DFT results

When CdGeP2 (P-4m2) (on the lattice of ZnGeP2) is calculated with vdW-DF-cx, the density of states within about 0.2 eV of the Fermi level is 0.035 states/eV per atom. When monoclinic CuZnBa$_4$O$_6$ (C2/m) is calculated with PBEsol, the bulk modulus is 86 GPa. We ran PBEsol on trigonal VTi$_3$C$_2$Si$_2$ (P3m1) (on the lattice of Ti3VC2Ge2) and found that its calculated band gap is 0.00 eV. We ran r2SCAN on tetragonal Ga$_2$AgLiSe$_4$ (I-42m) and found that its mean electron mass is 0.17 m_e. When trigonal GeGaSbSe (P3m1) is calculated with r²SCAN+D3(BJ), the energy of formation is -0.26 eV/atom. We ran HSE12s on wurtzite MgTe (P63mc) (+1.5% biaxial strain in the (0001) plane, other dimensions held) and found that its calculated band gap is 3.14 eV. In experiments on unstrained MgTe (β, wurtzite, P63mc), the band gap is 3.49 eV (direct). When CuSn4 (Ccce) is calculated with PBEsol, the density of states within about 0.4 eV of the Fermi level is 0.431 states/eV per atom, the shear modulus (Hill average) is 17.59 GPa, the Young's modulus (Hill average) is 48.19 GPa, the highest zone-centre vibration of the computed cell is 159.0 cm⁻¹, the Poisson's ratio (Hill average) is 0.370 and the longitudinal speed of sound in a polycrystal is 3.332 km/s. We ran r2SCAN on trigonal In$_2$SrH$_2$ (P-3m1) and found that its density of states within about 0.2 eV of the Fermi level is 0.045 states/eV per atom.